Calculated properties

According to DFT-r2SCAN, Ru4Ga2Al2Si3 (Pcca) has a net moment of 0.00 μB per atom.
According to DFT-r2SCAN, FeAl2TiN4 (P3m1) (remark: the magnetic order is undecided) has a net moment of 0.00 μB per atom.